beta-strontium cyanamide (R$\bar{3}$m)
functional: rev-vdW-DF2
m$_{e}$*: 0.59 m₀

monoclinic ThCaRb$_{2}$Te$_{4}$ (P2/m)
functional: PBEsol
m$_{e}$*: 0.63 m₀

tetragonal Al$_{4}$InSb$_{5}$ (I$\bar{4}$)
functional: r²SCAN
remark: doubtful
m$_{e}$*: 0.17 m₀

trigonal AgAlSeS (P3m1)
functional: r²SCAN
m$_{e}$*: 0.17 m₀

monoclinic PoTeSe$_{4}$ (C2)
functional: rVV10
m$_{e}$*: 0.08 m₀

MgCdZn2S4 (I-42m)
functional: vdW-DF2
m$_{e}$*: 0.17 m₀

monoclinic Sc$_{2}$SrBaTe$_{6}$ (Cm)
functional: r²SCAN
remark: doubtful
m$_{e}$*: 0.84 m₀

tetragonal Mg$_{2}$NaKAs$_{2}$ (P4mm)
functional: r²SCAN
m$_{e}$*: 0.17 m₀

ZnHfS2O (Cc)
functional: PBEsol
m$_{e}$*: 0.67 m₀

cubic KCsS (F$\bar{4}$3m)
functional: r²SCAN
m$_{e}$*: 0.37 m₀

BaSrCdSb2 (Cm)
functional: PBEsol+D3(BJ)
m$_{e}$*: 0.26 m₀

tetragonal YInSc$_{2}$N$_{4}$ (P4mm)
functional: PBEsol
m$_{e}$*: 0.24 m₀

rhombohedral LiNaCsAs (R3m)
functional: r²SCAN
m$_{e}$*: 0.16 m₀

MgCd2BiClI2 (Pm)
functional: HSE06
m$_{e}$*: 0.16 m₀

rhombohedral AgBa$_{2}$O$_{2}$F (R$\bar{3}$m)
functional: optB86b-vdW
m$_{e}$*: 0.97 m₀

monoclinic ZnBeS$_{2}$ (Cm)
functional: r²SCAN
m$_{e}$*: 0.40 m₀